Computed values

- ThSiC2 (Pbca): r2SCAN meta-GGA net moment 0.00 μB per atom
- body-centered cubic francium, treated as non-magnetic: r2SCAN+rVV10 energy of formation 0.00 eV per atom
- CaSn(BO3)2 (R-3), F on O's site: the study of a defect in HSE06 (on r2SCAN's structures) dopant donor level below the conduction-band bottom, by HSE06 1.49 eV, defect's acceptor level by HSE06, above the valence-band top 4.39 eV, defect's deepest level by HSE06, from the nearer band edge 1.49 eV
- Ho14Si3As13 (P-3m1, #164): r2SCAN meta-GGA density 7.95 g/cm³, energy above competing phases 33 meV/atom, states at Fermi level 0.11 per eV per atom
- CoNi5Al2 (I4/mmm): r2SCAN meta-GGA net moment 0.37 μB per atom
- ZrTa2N (P4/nmm, #129): r2SCAN meta-GGA bulk modulus 216 GPa
- Cs2ZnO2 (I4/mmm, #139): HSE06 hybrid DFT calculated band gap 3.45 eV
- Ni3Pd2 (R-3m, #166): r2SCAN meta-GGA energy of formation 0.07 eV per atom
- HgAu2SnTe4 (I-42m, #121): r2SCAN+rVV10 energy of formation -0.07 eV per atom
- Rb3RhIrI9(10-10) slab (P-6m2, #187), against: TiO2: r2SCAN+rVV10 (remark: about 0.5 eV more on a face of like energy) semilocal ionisation energy 5.27 eV, semilocal electron affinity 4.21 eV
- Sc(SH)S (I41md), (110) surface: r2SCAN meta-GGA ionization potential 6.46 eV
- MgGaBO4 (Imma, #74): r2SCAN meta-GGA density 4.85 g/cm³, energy above competing phases 310 meV/atom, cohesive energy 5.43 eV/atom
- Pd2CuAg(0001) slab (R-3m, #166), sites: 1: RPA, on RPBE's structures adsorption energy of O in the RPA 1.29 eV, adsorption energy of OH in the RPA 0.73 eV, adsorption energy of O less that of OH in the RPA 0.56 eV
- Ag2Au3Sc5O10 (C2/m, #12): r2SCAN meta-GGA energy of formation -2.47 eV per atom
- Y4WN4 (P4/nmm, #129), O at infinite dilution: r2SCAN meta-GGA heat of solution of O on N's site -7.17 eV, heat of solution of O on N's site at saturation -0.23 eV, change of volume by one atom of O on N's site -2.8 Å³
- Li4YbMg4 (I4/mmm), (301) surface: r2SCAN meta-GGA surface energy 0.65 J/m²
- BiSc2SbO8 (Imm2, #44): r2SCAN+rVV10 density 6.17 g/cm³, energy above competing phases 45 meV/atom, cohesive energy 5.44 eV/atom
- CsTi3O6 (C2/m): r2SCAN meta-GGA energy of formation -3.12 eV per atom
- chalcopyrite lithium indium ditelluride (I-42d, #122): HSE06 hybrid DFT calculated band gap 2.32 eV [measured: band gap 1.5 eV (tetragonal, direct)]
- CuZnTiO4 (P4122, #91): HSE06 hybrid DFT volume 10.8 Å³ per atom
- NaCaSbO4 (Pnma): HSE06 hybrid DFT calculated band gap 4.05 eV
- PdPt3Pb4(2 1 0) slab (P21/m, #11): r2SCAN meta-GGA surface energy 0.73 J/m²
- Rb4Ag2H3I4F5 (P1, #1): r2SCAN+rVV10 bulk modulus 17 GPa
- LiGe3P3 (P4/m, #83): r2SCAN+rVV10 shear modulus 18 GPa, Young's modulus 45 GPa